DFT results

We ran r2SCAN meta-GGA on Hf3Zr2P2 (C2/m, #12) and found that its DOS at EF with SOC is 0.75 per eV per atom and its cohesive energy per atom with spin-orbit coupling (SOC) is 6.08 eV/atom.

We ran r2SCAN meta-GGA on Sr3Pt2Ga4 (C2/m) and found that its DOS at EF with SOC is 0.53 per eV per atom.

When BaPd2PtAs2 (I4/mmm, #139) is calculated with r2SCAN meta-GGA, the DOS at EF with SOC is 0.42 per eV per atom.

We ran r2SCAN meta-GGA on Ni3Pt2 (Pm) and found that its DOS at EF with SOC is 0.76 per eV per atom and its cohesive energy per atom with spin-orbit coupling (SOC) is 4.87 eV/atom.